DFT results

| formula | space group | case | expt. | functional | remark | result |
|---|---|---|---|---|---|---|
| Ge2SiN4 | No. 6 | ε_[010] = +2%, uniaxial | - | PBE+D3(BJ) | doubtful | hole effective mass (harmonic mean over directions) 1.172 mₑ |
| Be4SeTe3 | No. 115 | - | - | rVV10 | - | hole effective mass (harmonic mean over directions) 0.301 mₑ |
| Ti2SnPb3O9 | No. 8 | ε_[010] = +1%, uniaxial | - | BLYP | doubtful: the cell may not be fully relaxed | hole effective mass (harmonic mean over directions) 0.635 mₑ |
| zinc-blende AlAs | F-43m | +1.5% shear strain between [001] and [110] | - | DFT (LDA) | - | hole effective mass (harmonic mean over directions) 0.250 mₑ; strain energy per atom 0.851 meV per atom; stress in shear 0.801 GPa |
| Sc2O2Se | No. 119 | - | - | DFT-PBE | - | hole effective mass (harmonic mean over directions) 1.410 mₑ; Voigt–Reuss–Hill shear modulus 29.91 GPa; VRH-averaged elastic modulus E 82.55 GPa; C11 153.7 GPa; C12 126.9 GPa |
| InPS4 | No. 82 | ε_[100] = +2%, uniaxial | - | GLLB-SC | doubtful | hole effective mass (harmonic mean over directions) 1.050 mₑ |
| AlGaPAs | Pmc21 | +3.6% shear strain between [001] and [010] | - | PBE+D3(BJ) | - | hole effective mass (harmonic mean over directions) 0.263 mₑ |
| zinc-blende InP | F-43m | - | hole mass = 0.4 m_e (sphalerite) | WC | - | hole effective mass (harmonic mean over directions) 0.068 mₑ |
| w-BN | P63mc | -0.75% biaxial strain in the (0001) plane | - | DFT (LDA) | - | hole effective mass (harmonic mean over directions) 0.699 mₑ |
| HfAl2BaO6 | No. 123 | - | - | r2SCAN+rVV10 | - | hole effective mass (harmonic mean over directions) 1.990 mₑ |
| AlGa2BAs4 | No. 6 | ε_[100] = +1.5%, uniaxial | - | revPBE+D3(BJ) | - | hole effective mass (harmonic mean over directions) 0.113 mₑ |
| Ca2SbI | No. 156 | - | - | DFT-PBEsol | doubtful | hole effective mass (harmonic mean over directions) 0.811 mₑ |